Task: estimate the SevenNet-0 (machine-learned potential) result for Sc4GaN5 (scandium gallium nitride) in Immm.
Answer: shear modulus (Hill average) 113.5 GPa, Young's modulus (Hill average) 287.7 GPa, Poisson's ratio (Hill average) 0.268, longitudinal speed of sound in a polycrystal 8.659 km/s, transverse speed of sound in a polycrystal 4.877 km/s and elastic Debye temperature 723.7 K

Q: What does PET-OMAD-S (machine-learned potential) give for Al2ZnSe3Te in P1?
A: The shear modulus (Hill average) is 24.03 GPa, the Young's modulus (Hill average) is 59.75 GPa, the Poisson's ratio (Hill average) is 0.243, the longitudinal speed of sound in a polycrystal is 3.940 km/s, the transverse speed of sound in a polycrystal is 2.296 km/s and the elastic Debye temperature is 258.7 K.

Q: What does PET-OMAD-S (machine-learned potential) give for PbCdAg2Se2Te2 in Fmm2?
A: The shear modulus (Hill average) is 9.70 GPa, the Young's modulus (Hill average) is 27.05 GPa, the Poisson's ratio (Hill average) is 0.395, the longitudinal speed of sound in a polycrystal is 2.954 km/s, the transverse speed of sound in a polycrystal is 1.231 km/s and the elastic Debye temperature is 132.3 K.

Q: What does PBEsol give for Cd3PbSn2S6 (cadmium lead tin sulfide) in Pm?
A: The shear modulus (Hill average) is 22.74 GPa, the Young's modulus (Hill average) is 59.87 GPa, the highest zone-centre vibration of the computed cell is 261.2 cm⁻¹, the Poisson's ratio (Hill average) is 0.316, the longitudinal speed of sound in a polycrystal is 3.719 km/s and the transverse speed of sound in a polycrystal is 1.928 km/s.